First-principles data

hexagonal Ge2Sb2Te5 (space group P-3m1) by rev-vdW-DF2 -> net moment 0.00 μB/atom
NaCdBi (space group P-62m) by r2SCAN -> volume 28.2 Å³/atom
orthorhombic VOF (space group Pmn2$_{1}$, No. 31) by r²SCAN+rVV10 -> largest atomic moment 1.52 μB, magnetisation 0.72 T, size of the spin polarisation at Fermi level 100 %, lead of parallel spins over the best other order 4 meV per magnetic atom
rhombohedral Ti$_{2}$B$_{2}$H$_{3}$ (space group R$\bar{3}$m, No. 166) by r2SCAN -> theoretical band gap 0.00 eV
orthorhombic YSc$_{2}$Ir (space group Pnma, No. 62) by r2SCAN -> density 6.63 g/cm³, energy above competing phases 48 meV/atom, cohesive energy 5.45 eV/atom, states at Fermi level 0.94 per eV per atom
monoclinic Li$_{5}$AuO$_{4}$ (space group C2/m, No. 12) by PBE -> energy of formation -1.54 eV/atom
BaS·2H2O (space group P4mm) by r²SCAN+rVV10 -> net moment 0.00 μB/atom
tetragonal PtS (space group P4$_{2}$/mmc, No. 131) by HSE06 -> theoretical band gap 1.64 eV; vs experimental value: band gap = 0.64 eV (tetragonal, B17, polycrystal, thermal gap, p-type)